Compound, Symmetry, Method, Formation energy [eV atom⁻¹]
Tl2CuAsO4, P21/c, r²SCAN+U, -1.12
Ir2B, P63/mmc, DFT (PBEsol), -0.16
Be5ZnAs2Se3, I-4m2, r²SCAN+rVV10, -0.54
MgTiWO6, P42nm, r²SCAN+U, -2.79
HfI, P4/nmm, r²SCAN+D4, -0.28
Cs12Cu5V6O24, C2/m, r²SCAN+U, -2.05
ZnCN2 (zinc cyanamide), Cmc21, r2SCAN meta-GGA, -0.14
ZrTiRu2Rh2Al2, I-42d, HSE06 hybrid DFT, -1.19
GeIr2Te3, P21, r²SCAN+rVV10, -0.37
BeIn2S4, Fd-3m, HSE06 hybrid DFT, -0.72
Tl3VO4 (thallium(I) orthovanadate), Imm2, r2SCAN meta-GGA, -1.68
CdZnGe2AsP3, P1, r2SCAN meta-GGA, -0.20